Computed values

GGA-PBEsol run on Cd3ZnSe3Te (space group Pm), -1.6% biaxial strain in the (010) plane finished: frequency of the lowest Γ-point optical mode (negative values denote imaginary frequencies) = 32.17 cm-1
GGA-PBEsol run on Ga2In2PSb3 (space group P3m1, #156), -0.8% strain applied along the [0001] axis finished: frequency of the lowest Γ-point optical mode (negative values denote imaginary frequencies) = 25.18 cm-1
HSE06 run on Co2Ge2LaSi4Y (space group Amm2, #38) finished: frequency of the lowest Γ-point optical mode (negative values denote imaginary frequencies) = 101.0 cm-1
r²SCAN run on Al2LaZn2 (space group P4/mmm, #123) finished: frequency of the lowest Γ-point optical mode (negative values denote imaginary frequencies) = 128.0 cm-1, phonon resistivity ρph perpendicular to c at room temperature = 14.66 μΩ-cm, c-axis resistivity due to electron-phonon scattering at room temperature = 19.59 μΩ-cm, EPC constant λ = 0.265, electron mean free path (EMFP) at room temperature = 13.74 nm
MACE-MPA-0 (machine-learned potential) run on H2HfSe (space group R3m, #160), biaxially strained by -1.5% in the (0001) plane finished: frequency of the lowest Γ-point optical mode (negative values denote imaginary frequencies) = 152.3 cm-1
GGA-PBEsol run on LaCuZn2Al (space group Imm2) finished: frequency of the lowest Γ-point optical mode (negative values denote imaginary frequencies) = 88.44 cm-1
GFN1-xTB (tight binding) run on CdPb3Te4 (space group Cmmm, #65) finished: frequency of the lowest Γ-point optical mode (negative values denote imaginary frequencies) = 29.58 cm-1
GGA-PBEsol run on CuLaS2 (space group P3m1, #156), sheared by +0.75% between the [0001] and [1-100] axes finished: frequency of the lowest Γ-point optical mode (negative values denote imaginary frequencies) = 73.20 cm-1